Calculated properties

1. Mo2S2SeTe (Pm), sheet, 4 layers: r²SCAN (remark: doubtful: the gap is so narrow that the bands may be crossed or inverted) computed bandgap energy 0.0 eV
2. Rh₃NiGa₂(110) surface (P4/mmm), 4.2-Å-thick slab: HSE06 spin polarisation near the Fermi level -24.57 %, max. atomic spin moment m_s 1.375 Bohr magnetons
3. Ru2CoNiAl4 (I4/mmm): PBEsol formation enthalpy -0.6 eV per atom
4. CrAl (Imma), neutral Cr-site vacancy (V_Cr), 36-atom simulation cell: v2-sregTM (remark: doubtful) average DOS within approximately ±0.4 eV of the Fermi level 0.609 states/eV per atom, spin polarisation near the Fermi level -6.13 %, net μ_spin per cell 1.012 Bohr magnetons, max. atomic spin moment m_s 1.823 Bohr magnetons
5. Cs₂NaFeBr₆ (I4/mmm), Ra incorporated on the Cs sublattice (Ra_Cs), 1-in-6 replacement: r²SCAN (remark: not the ground state) net μ_spin per cell 14 Bohr magnetons, max. atomic spin moment m_s 3.984 Bohr magnetons
6. perovskite lanthanum lutetium oxide, Hf incorporated on the La sublattice (Hf_La), 1-in-8 replacement: WC (remark: doubtful: it includes the strain energy of another functional's geometry) substitution energy E_sub 2.9 eV
7. Nb3Rh (Fm-3m), (110) surface, 4.5 Å film: HISS+SOC average DOS within approximately ±0.2 eV of the Fermi level 0.580 states/eV per atom
8. LaYNb2O8 (I-4): PBEsol maximum zone-centre phonon frequency ω_max of the modelled cell 791.1 cm-1
9. Ca₂CrTaO₆ (C2/m), Ti incorporated on the Cr sublattice (Ti_Cr), 1-in-4 replacement: N12 (remark: not the ground state; doubtful: the run may have ended in a false, metastable or unconverged electronic or spin state) net μ_spin per cell 7.998 Bohr magnetons
10. AuAgIn₄ (P4/mmm), Cd incorporated on the Ag sublattice (Cd_Ag), 1-in-4 replacement: r2SCAN+SOC (remark: doubtful) substitution energy E_sub 0.2 eV
11. Pt₄S₃Se₅, 2D form: PBEsol (remark: doubtful) EA 4.2 eV
12. CuMn₂Ge₂ (P2/c), Ga incorporated on the Ge sublattice (Ga_Ge) (6-fold site), 1-in-12 replacement: PBEsol average DOS within approximately ±0.4 eV of the Fermi level 0.587 states/eV per atom, spin polarisation near the Fermi level -6.37 %, net μ_spin per cell 20.2 Bohr magnetons, max. atomic spin moment m_s 1.879 Bohr magnetons
13. RbKAuSb (Ama2), neutral interstitial H (Hᵢ), pure-element reservoirs, 32-atom supercell: PBEsol defect formation enthalpy ΔH_f 1.0 eV
14. Zr₃Ta₂C₅(100) surface (C2/m), 4.7-Å-thick slab: TM (remark: doubtful: it includes the strain energy of another functional's geometry) specific surface energy 4.5 J/m²
15. Au₂ZnAl₂(100) surface (Pmmn), 10.7-Å-thick slab: optB88-vdW (remark: doubtful: it includes the strain energy of another functional's geometry) specific surface energy 1.1 J/m²
16. Y₂PtSi₃ (P6/mmm), Ti incorporated on the Y sublattice (Ti_Y) (next to 12 Si), 1-in-8 replacement: BEEF-vdW (remark: doubtful) substitution energy E_sub 2.1 eV
17. PtPdNi₃ (C2/m), neutral antisite Pt on the Ni sublattice (Pt_Ni) (next to 5 Ni, 5 Pd and 1 Pt), 30-atom simulation cell: PBEsol average DOS within approximately ±0.4 eV of the Fermi level 1.464 states/eV per atom, spin polarisation near the Fermi level -48.79 %, net μ_spin per cell 16.02 Bohr magnetons, max. atomic spin moment m_s 0.806 Bohr magnetons
18. W₃MoCrN₅ (P3m1), Ta incorporated on the W sublattice (Ta_W) (site 2 of 3), 1-in-12 replacement: PBEsol substitution energy E_sub -2.1 eV
19. InGaTe₃ (P1), neutral antisite Ga on the In sublattice (Ga_In), pure-element reservoirs, 30-atom supercell: HSE06 (remark: doubtful: it includes the strain energy of another functional's geometry) defect formation enthalpy ΔH_f 0.1 eV
20. Zr₁₀IrSb₅ (C2), Sc incorporated on the Zr sublattice (Sc_Zr) (site 4 of 6), 1-in-20 replacement: HSE06 substitution energy E_sub -0.1 eV
21. InSiS₃ (C2/m), 2D form, 2-layer-thick film: r2SCAN+rVV10 conduction-band effective mass 0.50 m_0
22. LiTcF₆ (Fm-3m), neutral F-site vacancy (V_F), 32-atom simulation cell: r²SCAN (remark: doubtful: the average over energy may be far from the value at the Fermi level itself, and can even change the other way) average DOS within approximately ±0.4 eV of the Fermi level 1.006 states/eV per atom
23. MgLa₂Al (P4/mmm): r2SCAN+D3(BJ)-ATM mean atomic volume 29 A^3/atom
24. Zn6S3SeTe2 (Cm), neutral Zn vacancy (site 6 of 6), 24-atom cell: PBEsol (remark: doubtful: it relaxed to a cell whose proportions differ from the given one's by over 8%) computed largest energy gap near the Fermi level 1.078 eV, computed energy of the lowest unoccupied state relative to the highest occupied state 0.000 eV
25. CdCoC₂O₆ (R-3): HSE06 (remark: doubtful) computed largest energy gap near the Fermi level 4.342 eV
26. Ba₂SrV₂O₈ (R-3m): TPSS computed largest energy gap near the Fermi level 3.814 eV, computed energy of the lowest unoccupied state relative to the highest occupied state 3.814 eV
27. TaNbCrRu(110) surface (P4mm), 6.6-Å-thick slab: HSE06 (remark: doubtful: it includes the strain energy of another functional's geometry) specific surface energy 2.6 J/m²
28. In₅N₂As₂Sb (Cm): r2SCAN+rVV10 mean atomic volume 23 A^3/atom
29. TaPd3 (Pmmn), (100) surface, 11.3 Å film: r2SCAN+SOC (remark: doubtful: it includes the strain energy of another functional's geometry) specific surface energy 1.9 J/m²
30. 1T-tin diselenide: r2SCAN+rVV10 computed bandgap energy 0.9 eV; vs experimental value: band gap 1.03 eV
31. Sr3Sb2S4Te2 (R-3m), neutral Te interstitial, 33-atom cell: HSE06+D3(BJ) computed largest energy gap near the Fermi level 1.126 eV, computed energy of the lowest unoccupied state relative to the highest occupied state 1.126 eV
32. TaW₂S₃Se₃ (Cm), 2D form, 3-layer-thick film: mBEEF (remark: doubtful) work function φ 5.5 eV